With PBEsol, we obtain for Al₃Cu₂Ir₂Pt in Cmm2, no. 35 a bulk modulus of 204 GPa.